Computed values

crystal	space group	system	method	remark	result
(010)-oriented NiScSi3 surface	Cmmm	terminated by 2 Si over Ni	r2SCAN	-	E_surf 2.11 J/m2
(100)-oriented Al4Zn2Ca3 surface	C2/m	terminated by Al over Al	r2SCAN	-	E_vac − E_F 3.72 eV
In6WO12	R-3	-	r2SCAN with HSE06 band edges	-	Fermi-level limit for hole doping measured upward from the top of the valence band 2.08 eV; n-type doping limit below the CBM 0.02 eV
GaNb3C	Cmcm	dilute C-site O (OC)	r2SCAN	with a chemical potential of -1.79 eV for the replaced atom	ΔH_sol (elemental solute reference) -3.83 eV
K3Ta2S11	C2/c	(11-1) surface, ending in KS over KS and S, from the bulk band edges	HSE06	-	IP 5.15 eV
(100)-oriented BeZn2O3 surface	Imm2	terminated by BeZn2O3 over BeZn2O3	r2SCAN	-	surface relaxation Δz of the outer Be atoms (relative to the slab center, outward positive) -0.38 angstrom; surface relaxation Δz of the outer Zn atoms (relative to the slab center, outward positive) -0.14 angstrom
AlSiP3	Pnma	interstitial H (H_i)	HSE06	-	charge-state transition level (+/-) referenced to the VBM 0.72 eV; charge-state transition level (+/-) under the CBM 0.16 eV
(010)-oriented RbC2N7O6 surface	P-1	terminated by O over O and N	r2SCAN	-	surface relaxation Δz of the outer O atoms (relative to the slab center, outward positive) 0.05 angstrom
CoAl0.5Zr0.5	Pm-3m	random alloy	r2SCAN	-	site-averaged size of the atomic-sphere spin moment on cobalt 0.95 Bohr magnetons; site-averaged size of the atomic-sphere spin moment on zirconium 0.21 Bohr magnetons
(011)-oriented V2O3 surface	Iba2	terminated by VO2 over V2O2, from the bulk band edges	r2SCAN+U	-	electron affinity 3.41 eV
polar orthorhombic HfO2	Pca21	Hf-site Sc neighboring Hf-site Ta (ScHf–TaHf)	r2SCAN	some electrons of Sc_Hf–Ta_Hf(-4) may be the host's own	metastable charge-state transition level (3-/4-) referenced to the VBM 4.57 eV
B31 NiSi	-	single indium impurity atom	r2SCAN	it replaces Si; with a chemical potential of -0.31 eV for the replaced atom	ΔH_sol (elemental solute reference) 0.93 eV
(111)-oriented InPt4La surface	F-43m	terminated by La over Pt	r2SCAN	-	E_vac − E_F 3.32 eV
Mg2AsN3	Cmc21	As-on-N antisite (AsN), site 8b, x/a = 0.15, y/b = 0.19, z/c = 0.41	r2SCAN with HSE06 band edges	further charges may be stable	charge-state transition level (0/2-) referenced to the VBM 3.78 eV; charge-state transition level (0/2-) under the CBM 0.32 eV
ordered Mg0.2Cd0.8S	I-4	interstitial H (H_i), at the allowed chemical potentials that minimize its formation energy	r2SCAN+rVV10 with HSE06 band edges	-	defect formation enthalpy with the Fermi energy at midgap 1.33 eV
Nb2Pd3Se8	Pbam	As on Se's site, site 4g at 0.03 0.84 0	r2SCAN with HSE06 band edges	-	zero-phonon energy for electron capture at a centre of charge 0 0.58 eV; relaxation energy for electron capture in charge state 0 0.08 eV; photoluminescence peak energy for radiative recombination of a conduction-band electron with the defect in charge state 0 0.49 eV; PL FWHM (300 K, electron capture, initial charge 0) 0.16 eV